First-principles data

At the r²SCAN level, CsLiAm₂O₄ [Cmcm, #63] shows a sizes of spin moments (with spin-orbit coupling, Am) of 5.18 μB and a net spin moment (with spin-orbit coupling) of 11.67 μB per formula unit.

According to r2SCAN+U, CrSbPoO6 [P-31c] has a sizes of spin moments (with spin-orbit coupling, Cr) of 2.42 μB.

At the r2SCAN+rVV10 level, PbCe₄S₈ [C2/m, #12] shows a sizes of spin moments (with spin-orbit coupling, Ce) of 0.54 μB.

At the r²SCAN level, CuTeF₆ [C2/c, #15] shows a sizes of spin moments (with spin-orbit coupling, Cu) of 0.73 μB.

At the r2SCAN+rVV10 level, RbFeTe2 [C2/c] shows a sizes of spin moments (with spin-orbit coupling, Fe) of 3.32 μB.

At the r2SCAN+rVV10 level, CsK₂OsBr₈ [P2/m, #10] shows a sizes of spin moments (with spin-orbit coupling, Os) of 1.11 μB.

According to r2SCAN+rVV10, Cs₂CdNp₂Se₆ [C2/m, #12] has a sizes of spin moments (with spin-orbit coupling, Np) of 2.83 μB.

At the r2SCAN+U level, CrPaSi₂O₈ [I4̄m2, #119] shows a sizes of spin moments (with spin-orbit coupling, Cr) of 2.57 μB.

According to r2SCAN+rVV10, Y₂ScZrSb₂ [Immm, #71] has a sizes of spin moments (with spin-orbit coupling, Zr) of 0.92 μB.

According to r²SCAN, NbFeRhIr [I-4m2] has a sizes of spin moments (with spin-orbit coupling, Fe) of 3.06 μB.

At the r²SCAN level, Li3MnU2Se6 [C2/m] shows a sizes of spin moments (with spin-orbit coupling, Mn) of 4.46 μB and a sizes of spin moments (with spin-orbit coupling, U) of 2.17 μB.

According to r²SCAN, Ti₃FeIr₂Ga₂Al [Amm2, #38] has a sizes of spin moments (with spin-orbit coupling, Fe) of 2.18 μB and a net spin moment (with spin-orbit coupling) of 1.81 μB per formula unit.

At the r2SCAN+U level, Rb₂Ni₂PoO₆ [C2/m, #12] shows a sizes of spin moments (with spin-orbit coupling, Ni) of 1.70 μB.

At the r2SCAN+rVV10 level, Cs₂PaNpSe₆ [Fm3̄m, #225] shows a sizes of spin moments (with spin-orbit coupling, Np) of 2.73 μB.

At the r²SCAN level, HfMnSb₂ [P3̄m1, #164] shows a sizes of spin moments (with spin-orbit coupling, Mn) of 4.07 μB and a net spin moment (with spin-orbit coupling) of 4.27 μB per formula unit.

At the r2SCAN+U level, NiZrTeO6 [P-31c] shows a sizes of spin moments (with spin-orbit coupling, Ni) of 1.76 μB.

According to r²SCAN, Ti₃Te [Pm3̄m, #221] has a sizes of spin moments (with spin-orbit coupling, Ti) of 0.50 μB.

According to r2SCAN+U, InWOF₂ [P4/mmm, #123] has a sizes of spin moments (with spin-orbit coupling, W) of 1.38 μB.

At the r2SCAN+rVV10 level, CsCuUTe₃ [Cmcm, #63] shows a sizes of spin moments (with spin-orbit coupling, U) of 2.03 μB.

At the r²SCAN level, La₃Cu₂Sn₃ [Cmcm, #63] shows a sizes of spin moments (with spin-orbit coupling, La) of 0.12 μB.

According to r2SCAN+rVV10, Li₃Cr₂UTe₆ [C2/m, #12] has a sizes of spin moments (with spin-orbit coupling, Cr) of 3.42 μB, a sizes of spin moments (with spin-orbit coupling, U) of 2.31 μB and a net spin moment (with spin-orbit coupling) of 8.92 μB per formula unit.

According to r²SCAN, Ba₃Rh₂HfO₉ [P3̄m1, #164] has a sizes of spin moments (with spin-orbit coupling, Rh) of 0.48 μB and a net spin moment (with spin-orbit coupling) of 1.97 μB per formula unit.

At the r²SCAN level, PuS [R-3m] shows a sizes of spin moments (with spin-orbit coupling, Pu) of 4.64 μB.

At the r2SCAN+U level, TlNpTiCl6 [P-31c] shows a sizes of spin moments (with spin-orbit coupling, Np) of 3.57 μB and a sizes of spin moments (with spin-orbit coupling, Ti) of 1.57 μB.

At the r²SCAN level, NpNi₂Si₂ [I4/mmm, #139] shows a sizes of spin moments (with spin-orbit coupling, Np) of 3.31 μB.

According to r2SCAN+U, Sr₂VWO₆ [Fm3̄m, #225] has a sizes of spin moments (with spin-orbit coupling, V) of 1.86 μB.

At the r²SCAN level, HfZrFeRh [F4̄3m, #216] shows a sizes of spin moments (with spin-orbit coupling, Hf) of 0.24 μB, a sizes of spin moments (with spin-orbit coupling, Zr) of 0.27 μB, a sizes of spin moments (with spin-orbit coupling, Fe) of 1.80 μB, a sizes of spin moments (with spin-orbit coupling, Rh) of 0.30 μB and a net spin moment (with spin-orbit coupling) of 1.05 μB per formula unit.

According to r²SCAN, NaCuPaS₃ [Cmcm, #63] has a sizes of spin moments (with spin-orbit coupling, Pa) of 0.84 μB.

At the r²SCAN level, NaThCoH₆ [F4̄3m, #216] shows a sizes of spin moments (with spin-orbit coupling, Co) of 1.34 μB.

At the r2SCAN+U level, ZnMnTa2O8 [C2] shows a sizes of spin moments (with spin-orbit coupling, Mn) of 2.56 μB and a net spin moment (with spin-orbit coupling) of 3.00 μB per formula unit.

According to r²SCAN, Sr₂CoCuSn₄ [Amm2, #38] has a sizes of spin moments (with spin-orbit coupling, Co) of 1.52 μB.

At the r2SCAN+U level, CsBa₂PuO₅ [Immm, #71] shows a sizes of spin moments (with spin-orbit coupling, Pu) of 2.60 μB.